Computed values

Formula & Symmetry & Case & Theory & Remark & Result & measured \\
\hline
mercury sulfide (HgS) & #154 & - & GGA-PBE & - & static permittivity 11.0 & static permittivity 20 (cinnabar, at 1 MHz) \\
BrF3 & Cmc21 & - & LDA & doubtful: it relaxed to a cell whose proportions differ from the given one's by over 8% & hole mass (harmonic mean over directions) 1.400 m_e & - \\
Y$_2$In$_3$AlN$_6$ & #8 & - & GGA-PBEsol & - & volume 12.6 Å³ per atom & - \\
Na3CuI4 & R-3m & at 0.5 GPa & r²SCAN & - & theoretical smallest direct gap 2.354 eV & - \\